Computed values

| Compound | Symmetry | Case | Theory | Remark | Local p-channel spin population (PAW-sphere projection) [electrons] |
|---|---|---|---|---|---|
| alpha-quartz silicon dioxide | - | complex of the O self-interstitial and the O self-interstitial (O_i–O_i), charge 0, spin 1, about C1 symmetry, nucleus: O with 1 O at 1.20 Å, part of the defect, 1.2 Å from the atom with the most spin | hybrid DFT (HSE06) | - | 0.768 |
| o-hafnia | No. 29 | complex of H at an interstitial site and H at an interstitial site (H_i–H_i), charge +1, spin 1/2, about C1 symmetry, nucleus: O with 1 H at 1.04 Å and 3 Hf at 2.11 to 2.32 Å, 1.04 Å from the atom with the most spin | hybrid DFT (HSE06) | this charge is never the stable one; the electron may be partly the host's own | 0.072 |
| beta-Si3N4 | P63/m | C on N's site next to a vacancy of N, charge -1, spin 1/2, on the N site with 3 Si at a mean 1.73 Å and the N site with 3 Si at a mean 1.74 Å, about Cs symmetry, nucleus: N with 3 Si at 1.72 to 1.75 Å, 1.75 Å from the atom with the most spin, mean of 2 alike | hybrid DFT (HSE06) | - | 0.021 |
| sapphire (aluminum oxide) | - | N on the O site (N_O), charge +2, spin 1/2, about C1 symmetry, nucleus: O with 4 Al at 1.85 to 2.01 Å, 2.41 Å from the atom with the most spin | hybrid DFT (HSE06) | - | 0.070 |
| monoclinic IGZO | No. 10 | complex of a vacant Ga site and Al on the Ga site (Va_Ga–Al_Ga), Ga and Zn ordered in rows, charge -2, spin 1/2, about Cs symmetry, nucleus: O with 1 Al at 1.81 Å and 2 Zn at 1.90 Å, 2.57 Å from the atom with the most spin | hybrid DFT (HSE06) | - | 0.126 |